Simulation summary

an O vacancy near the interface of amorphous HfO2 on monolayer WSe2, 2.0 Å into the amorphous HfO2 from interface 1 / r2SCAN+rVV10 (remark: one site in one model; a metastable level in HSE06; the same calculation in HSE06 missed its lab check) / defect level (+1/0) above the valence band edge of monolayer WSe2: 1.39 eV